## rhombohedral IKO3 (space group #160)
r2SCAN results
self-trapped hole (STH) binding energy: 0.09 eV
ε_STH − ε_VBM: 0.83 eV

## Ge2NiPd (001) (space group #31)
learned potential, on a structure that it relaxed and DFT didn't results
hydrogen adatom adsorption energy Ead predicted by an ML potential on its own relaxed structure: -0.28 eV
adsorption energy E_ads of CO (structure optimized and energy computed with a machine-learning interatomic potential): -0.94 eV
adsorption energy difference E_ads(H) − E_ads(CO) from MLIP relaxations: 0.66 eV

## Ti7N8 (space group Fm-3m), compare: mixture
PBE against the same mixture results
PBE energy relative to the mixture of competing phases: 11 meV atom⁻¹

## Ge:Ga ([Ga] = 10^20 cm⁻³) grown at 900 °C
VASP (PBEsol) results
log₁₀ of the valence-band hole concentration in cm⁻³: 20.00
decimal logarithm of the solubility in atoms per cubic centimetre: 20.96
dopant chemical potential relative to saturation: -0.730 eV

## HoAsO4 (space group I41/amd)
r2SCAN results
D_calc: 6.51 g/cm3
signed distance to the hull of all other phases (positive above): -293 meV atom⁻¹

## Al2Ga2PdPt3 (space group #4)
r2SCAN results
heat of formation: -0.89 eV/atom

## GaAs grown in a hydrogen ambient (10^−3 bar, 400 °C, anion share 0.45) with Zn at a doping level of 10^19.3 cm⁻³ and given a post-growth anneal at 350 °C
VASP (PBEsol) results
remark: an upper limit
decimal logarithm of the compensation charge density in cm⁻³: 12

## PdPb2 (space group Fm-3m), (110) surface
r2SCAN+rVV10 results
work function: 4.08 eV

## I6Mg2Zn (0001) (space group #162)
r2SCAN+rVV10 results
ionization potential: 6.63 eV

## WSe2: monolayer WSe2 with 2 O and 1 H added, and 1 Se removed, structure 3ef0a7
Our DFT code (PBEsol) results
energy difference ΔE with respect to the starting configuration: -1.55 eV

## Be3HCO3(OH) (space group #6)
r2SCAN results
ion-clamped dielectric constant (r²SCAN): 2.59

## KPbPd (space group #62)
r2SCAN results
heat of formation: -0.25 eV/atom

## 211 MAX phase AlCTi2
r2SCAN results
volume: 13.9 Å3/atom

## AgNbS6Ti2 (space group #148)
HSE06 results
calculated VBM–CBM gap: 0.00 eV

## N4Ti3 (space group #176)
r2SCAN results
calculated smallest direct gap: 1.06 eV

## sample of CuI grown at 300 °C (anion share 0.85) with 10^15 Zn and 10^19.5 Ag dopant atoms per cubic centimeter
VASP (PBEsol with hybrid band edges) results
log₁₀ of the valence-band hole concentration in cm⁻³: 19.14
acceptor depth: 0.150 eV
decimal logarithm of the compensation charge density in cm⁻³: 17.58